a-InGaZnO4 (cooling rate 3 K/ps), O atom (bonded to 2 In and 1 Zn; to 3 In and 1 Zn without the defect; 3.69 Å from the defect) at an O vacancy holding one H (charge -1; as H on metal; the missing O was bonded to 2 In and 2 Zn; nearest metals In at 1.7 Å, Zn at 1.9 Å, In at 2.1 Å, Zn at 2.4 Å and Ga at 3.4 Å); r²SCAN (remark: such values missed their lab check; a learned potential made the glass; it may ionize in a larger cell; metals trap two of the electrons, and in HSE06 such forms are almost never as stable as charge +1); ¹⁷O C_Q: 4.71 MHz; asymmetry ηQ of the quadrupole coupling tensor: 0.71
added fluorine atom in amorphous Mo2C, avg. over cells, lowest-energy site occupancy 1/2, equilibrium with F2 (ideal gas); RPBE on rescaled r2SCAN geometries (remark: not checked against measurements; a site's energy may be too low, if the glass itself settled; a most stable site has a host atom moved to another place, and a lower one may have been missed; a learned potential made the glass); log10 of the gas pressure in bar at 25 °C: -33.8; log10 of the gas pressure in bar at 100 °C: -25.3; log10 of the gas pressure in bar at 400 °C: -10.2
non-crystalline HfO2 carrying 6.7 fluorine atoms per nm² of surface, surface Hf atom (bonded to 3 O and 3 F, and to P of the adsorbate; 2.7 Å below the adsorbate-free surface's top heavy atom) beside intact adsorbed PH3, areal coverage of 0.84 per square nanometer; r2SCAN+rVV10 (remark: one small patch, and a learned potential made the glass; the surface is metastable, as it has a lower form; a bond of the surface opens); smallest bonded Hf–O distance: 1.96 angstrom; Hf-O bond length (max): 2.03 angstrom; smallest bonded Hf–F distance: 2.21 angstrom; Hf-F bond length (max): 2.26 angstrom; bond length between surface Hf and adsorbate P: 2.83 angstrom
one Sr atom on a free-standing GaS monolayer missing one S atom from its upper face, relaxed adsorption configuration, approached from below; r2SCAN+rVV10; Sr Bader charge: 1.57 e; Hirshfeld atomic spin moment, Sr: 0.00 μB; total magnetic moment: 0.0 μB; shortest Sr–S interatomic distance: 2.75 angstrom
rutile SnO2 with 7.0 substitutions per nm² (2 Br for one O) on its originally clean (110) facet, reaction O(surface) + Br2(g) → 2 Br(surface) + 1/2 O2(g), periodic surface cell, 1.29 nm² in area; RPBE//r2SCAN+rVV10 (remark: not checked against measurements; a rebuilt layer, which a real surface needn't reach; sensitive to the slab's thickness); average reaction energy from zero to this coverage: 0.70 eV
aqueous-phase reaction of H2O with Si(SiH3)F2-SiH3 (Si cluster model) that breaks the Si-Si bond, 4 additional explicit water molecules, pure water, associative mechanism; ωB97M-V/SMD//B3LYP-D4 (remark: this method missed its lab check); Gibbs free energy barrier at 25 °C (largest rise from the reactants or any preceding minimum): 74.0 kJ/mol; log10 of the pseudo-first-order Eyring rate constant per bond in s⁻¹ at 25 °C in pure water: -0.2
bare β-Si3N4 (0001) surface, Si atom (bonded to 3 H and Si; 2.5 Å above the adsorbate-free surface's top heavy atom) of intact adsorbed Si2H6, areal coverage of 0.67 per square nanometer; r2SCAN on r2SCAN+rVV10 geometries (remark: the surface is metastable, as it has a lower form; at best metastable, as a reacted form is lower); Bader atomic charge q(Si) in the electronic ground state: 2.31 e; Bader charge on core-ionised Si, counting the hole's positive charge: 0.84 e; extra electrons in the adsorbate's Bader volumes with the core hole relative to the ground state (overestimate of charge transfer): 0.17
gas-phase protolysis MoO2(acac)2 + (CH3)3CNH2 → MoO2((CH3)3CNH)(acac) + Hacac, Hacac: acetylacetone (enol), acac: acetylacetonate; r2SCAN-D4//ωB97X-D3(BJ) (remark: the same calculation in ωB97M-V missed its lab check on transition metals' reaction enthalpies); molar reaction enthalpy ΔrH at T = 298 K: 60.9 kJ/mol
bixbyite In2O3 (Ia-3), Os on In's site, on the In site with 6 O neighbours at a mean 2.19 Å, net spin 2 μB at charge +3 and 3 μB at charge +2, in a metastable form at charge +2; r²SCAN (remark: such energies were too low in their lab check); vertical emission energy for recombination of a conduction band electron with the defect in charge state +3: 0.27 eV
rhombohedral lanthanum aluminum oxide, Sc substituting for Al, net magnetization 1 μB (q = +1), 0 μB (q = 0); HSE06 (remark: such energies were too low in their lab check); vertical emission energy for recombination of a conduction band electron with the defect in charge state +1: 4.17 eV; optical ionization energy (vertical) for hole detrapping from charge +1: 1.29 eV
Ta2C (P-3m1), dissolved Zr, rich limits set by the pure elements or spontaneous vacancies, ignoring other compounds; PBEsol on r2SCAN geometries (remark: the same calculation in r2SCAN missed its lab check); Q (V_Ta mechanism, equilibrium, Ta-rich, from the most stable site): 8.82 eV; activation energy for Ta-vacancy-mediated diffusion at equilibrium under C-rich conditions, referenced to the most stable site: 7.82 eV
B replacing Si near the interface of SiO2 on Si(001), d_int = 0.6 Å (in Si, from interface #1); r²SCAN (remark: one site in one model; one charge is only metastable; the same calculation in HSE06 missed its lab check); ε(+1/0) − E_VBM, Si: -0.53 eV
a parallel bilayer of GaSe-type AlS on PtS2 midway between AbC AbbA and AbC BccB stacking, sites lettered from the bottom, anions in capitals, strained to a common lattice; HSE06-D3(BJ) on r2SCAN+rVV10 geometries (remark: not checked against measurements); potential step (top vacuum minus bottom vacuum): 99.2 mV
Mn substituting for Mo at the coincidence interface of tetragonal MoSi2(110) with O-terminated α-quartz SiO2(0001), one solute atom per 1.59 nm², matched at 9:7 surface cells, rotated by 19°, SiO2 strained by 4.4% and 4%; r²SCAN (remark: this method missed its lab check; an idealized interface, with no sites tried inside the SiO2; the partner has distorted; the conductor would break within itself first; the fracture surfaces are metastable; the bare oxygen-rich face may have a lower form); free-surface minus interface segregation energy per solute atom (Rice-Wang, negative = embrittling), with the solute on the MoSi2 fracture surface: -0.33 eV; ΔW_sep/A, solute on the MoSi2 fracture surface: -0.03 J/m²
α-quartz germanium oxide, H-Y pair (H(i)–Y(Ge)), C1 geometry, q = 0; RPBE at r2SCAN's lattice; defect bond length d_H-O from a single-k-point calculation in the 72-site supercell: 0.993 angstrom; H···O separation between the defect's hydrogen atom and the nearest acceptor it points towards in the 72-site cell with a single k-point: 1.92 angstrom
reaction Ru(CH2CHCH2)2(cod)(g) + 4 chd(g) → Ru(s) + 4 cyclo[CH2CH2CH2CH2CHCH](g) + 7/3 C6H6(g), chd: 1,3-cyclohexadiene, cod: 1,5-cyclooctadiene; CCSD(T) with measured sublimation enthalpies; reaction enthalpy at 298 K: -4.75 eV
HfSiO4 (I41/amd), Mn on Hf's site, charge -1, spin 2, about C2v symmetry, nucleus: Si with 4 O at 1.61 to 1.63 Å, 2.85 Å from the atom with the most spin; PBEsol on HSE06 geometries; Voronoi atomic spin population ρ: 0.002 electrons
acid-hydrolysis transition state for the In-N bond of In(NH2)2(NH3)-NHIn(NH2)2(NH3) (InN cluster) with H3O⁺ in water, 3 further explicit waters, etchant at 1 mol/L, hydrolysis; at this point: In-N breaks; ωB97M-V/SMD//B3LYP-D4; In-N Wiberg bond order (bond to the leaving group): 0.07; IAO charge on the central In atom: 1.54 e; IAO charge on the leaving N: -1.05 e
V_O near the amorphous-Al2O3/ZnO(11-20) interface, distance to interface 1 = 0.5 Å, in a-Al2O3, nearest neighbors 2 × Al, 1 × Zn; HSE06 (remark: one site in one model); net spin polarization N↑ − N↓ in charge state 0: 0.00 μB; shortest distance between neighboring atoms across the vacancy, Al-Zn, charge state 0: 2.68 angstrom
amorphous In-Ga oxide (In:Ga = 1:2), O atom (bonded to 2 In and 2 Ga; 3.95 Å from the defect) at interstitial H (charge -1; as a hydroxyl; nearest metals Ga at 2.4 Å, In at 2.6 Å, Ga at 2.7 Å, Ga at 2.8 Å and Ga at 3.1 Å); HSE06 on r2SCAN geometries (remark: such values missed their lab check; a learned potential made the glass; metals trap two of the electrons, and in HSE06 such forms are almost never as stable as charge +1; includes a lasting rearrangement of the glass); ¹⁷O C_Q: -1.63 MHz
wurtzite ZnO (P63mc), Bi on Zn's site, charge +2, spin 1/2, about C3v symmetry, nucleus: O with 4 Zn at 1.98 to 2.07 Å, 3.16 Å from the atom with the most spin; HSE06; ¹⁷O HFC principal value Aii (lowest in magnitude): -0.75 MHz; ¹⁷O A-tensor eigenvalue of intermediate magnitude: -0.75 MHz; largest-magnitude principal value of the ¹⁷O hyperfine tensor: -7.34 MHz; core-polarisation term of the isotropic ¹⁷O HFCC: 1.56 MHz
In0.5Ga0.5As(110) (clean surface), C atom (bonded to O, and to Ga of the surface) of intact adsorbed CO, areal coverage of 0.69 per square nanometer; PBEsol ΔSCF on r2SCAN+rVV10 geometries (remark: its lab check passed, but had no case like this; the alloy is an ordered stand-in; less sure, as electrons probably drifted into a level that the hole pulls down); EB(C 1s) (adsorbate-free surface E_vac = 0, calibrated to one experimental line): 291.92 eV
elemental silicon-I, Ca in an interstitial position, charge 0, spin 1, about C3v symmetry, nucleus: Si with 4 Si at 2.34 to 2.36 Å, 4.56 Å from the atom with the most spin, mean of 6 alike; DD-PBE0 on HSE06 geometries (remark: probably depends on the cell's size; rough, as it's sensitive to the k-mesh; the isotropic part lacks core polarization); Fermi-contact hyperfine coupling a for silicon-29: -16.9 MHz; silicon-29 dipolar hyperfine coupling constant (A∥ − A_iso)/2: 0.06 MHz
Hf adatom on W(110); transition-state theory on RPBE with r2SCAN+rVV10's prefactor (remark: the same calculation in r2SCAN+rVV10 missed its lab check on barriers); surface-diffusion hop rate per path, lowest-barrier direction, 25 °C: 5800 s⁻¹; surface-diffusion hop rate per path, lowest-barrier direction, 100 °C: 280000 s⁻¹; surface-diffusion hop rate per path, lowest-barrier direction, 250 °C: 2.3e+07 s⁻¹; surface-diffusion hop rate per path, lowest-barrier direction, 400 °C: 2.6e+08 s⁻¹
fluorine substituting for oxygen in amorphous indium gallium oxide with In:Ga = 3:1, site-averaged value; r²SCAN (remark: a learned potential made the glass; not checked against measurements; the sites that gave a value needn't be typical; some of the neutral vacancies are shallow in r2SCAN, and may ionise in a larger cell); Fermi level, counted upwards from the conduction band minimum, at which the ion takes two electrons and parts into a neutral O vacancy and a distant ion (charge +1): 1.09 eV
In-Ga-Zn oxide (amorphous, 2:1:1 metal atomic ratio), hydroxyl's O at interstitial H (charge +1); HSE06 ΔSCF on r2SCAN geometries (remark: a learned potential made the glass; without the cell's charged background, about 0.2 eV higher per unit of positive charge; some sites aren't minima in HSE06; some sites include a lasting rearrangement of the glass); O 1s core-level shift (CLS) from the mean O 1s binding energy of the defect-free film, averaged over the 3 sites with 1 In and 2 Zn nearest neighbours: 1.49 eV
monoclinic HfO2(010) sandwiched between W(110) electrodes with 5.6 additional O atoms/nm², W atom (bonded to 1 H at 1.86 Å and 10 W at 2.66 to 3.23 Å; bonded to the added H; 2.1 Å into the electrode from the electrode's outer plane) at interstitial H (3.3 Å into the electrode from the electrode's outer plane) in a stack; PBEsol ΔSCF on r2SCAN geometries (remark: atoms' shifts narrowly missed their lab check; one small model of the interface); Fermi-level-referenced W 4f7/2 binding energy (calibrated with one measured line): 31.25 eV; W 4f binding energy shift with respect to the average peak position within the electrode without the defect: 0.11 eV; initial-state W 4f CLS vs. the mean electrode-interior line without the defect: 0.12 eV; final-state contribution to the W 4f core-level shift relative to the mean line inside the electrode without the defect: -0.01 eV
Ga2O3 with an amorphous structure, Ga atom (with a share of the trapped electrons; neighbours O at 1.87, 1.91 and 1.91 Å; nearest metal Ga at 2.49 Å; 1.65 Å from the defect) at an O vacancy holding one H (charge -1; as H on metal; the missing O was bonded to 3 Ga; nearest metals Ga at 1.4 Å, Ga at 1.7 Å, Ga at 2.1 Å, Ga at 3.1 Å and Ga at 3.5 Å); HSE06 ΔSCF on r2SCAN geometries (remark: not checked against measurements; a learned potential made the glass; metals trap two of the electrons; without the cell's charged background, about 0.2 eV higher per unit of positive charge); Ga 2p core-level shift (CLS) from the mean Ga binding energy in the pristine film: -0.71 eV
amorphous In-Ga-Zn oxide (In:Ga:Zn = 2:1:2), O atom (bonded to 2 In and 1 Ga; 3.44 Å from the defect) at interstitial H (charge -1; as H on metal; nearest metals Zn at 1.6 Å, Ga at 1.8 Å, In at 2.8 Å, In at 3.1 Å and In at 3.3 Å); r²SCAN (remark: not checked against measurements; a learned potential made the glass; usually not the lowest form at this charge; without the cell's charged background, about 0.2 eV higher per unit of positive charge; with the core hole its sign may differ); initial-state ΔBE(O 1s) vs. the O mean in the defect-free film: 0.45 eV; initial-state ΔBE(O 1s) vs. the same atom without the defect: 0.04 eV
the reaction AlF3* → AlF2* + F* on Al/Ru-terminated RuAl(110); RPBE//rev-vdW-DF2; ETS − EIS, with the adsorbed reactant as initial state: 0.66 eV; ETS relative to the gas-phase reactant: -0.31 eV
α-AlF3(01-12) with one added AlF3 unit, reaction Al(CH3COO)2* + F* → AlF(CH3COO)2(g) at the added Al atom (originally bonded to 5 F), 1.92 nm² cell; r2SCAN+rVV10 (remark: not checked against measurements); desorption energy of the volatile etch product: 4.44 eV
GaP (F-43m), interstitial Li at the Ga core of the perfect 60° dislocation, Burgers vector 1/2⟨110⟩, line along ⟨110⟩, glide plane (111), core structure: glide set, with a 5/7 ring and a single period, one defect per 15.4 Å of line; r²SCAN (remark: this method missed its lab check in Si; the core shifts or is rebuilt, so it depends on the defects' spacing; includes the potential of a charged line, which depends on the cell); binding energy to the dislocation (positive = attractive) for a mid-gap Fermi level, charge state -1 at the core and +1 in the bulk: 0.35 eV; defect–dislocation binding energy for q = +1, positive for attraction: 0.03 eV